We ran DFT-r2SCAN on Ti4CuZnN2 (space group P-6m2) and found that its interband ε2 (3 eV) is 14 and its interband ε2 (5 eV) is 8.7.
We ran DFT-r2SCAN on L12 Ni₃Pt and found that its interband ε2 (0.5 eV) is 40, its interband ε2 (0.75 eV) is 29, its interband ε2 (1 eV) is 32, its interband ε2 (1.25 eV) is 35, its interband ε2 (1.5 eV) is 32 and its interband ε2 (2 eV) is 23.